* individual Pt atom on the (0001) surface of Zn: r2SCAN+rVV10 (remark: the adatom is metastable, as it's lower once it enters or rearranges the surface) shortest adatom–Zn bond length at the global-minimum site 2.38 Å, adatom height at the lowest-energy site, relative to the outermost atom of the clean surface 1.62 Å, Bader charge at the lowest-energy site -0.76 e, abs(μ_spin) on the adatom (Hirshfeld, lowest site) 0.00 μB